Computed values

compound	space group	system	theory	remark	result
hexagonal titanium silicon carbide	P6₃/mmc	In diffusion via vacancies, substitutional on the Si site, paired with V_Si	r2SCAN meta-GGA	this method missed its lab check; diffusion in real samples may be far faster	activation energy for diffusion including the vacancy formation energy relative to bulk silicon 2.98 eV
first transition state in the aqueous cleavage of the P-O bond of PH(O)(OCH2CH3)-OCH2CH3 by acid hydrolysis with H3O⁺	-	3 further explicit waters, etchant at 1 mol/L, associative path; at this point: P-O forms and 2 H transfers	B3LYP-D4/C-PCM	-	r(P–O_leaving) 1.586 angstrom; imag. freq. (abs. value) 103 cm⁻¹; length of the forming P–O bond 2.093 angstrom; angle of the bond being formed to the leaving-group bond 81 deg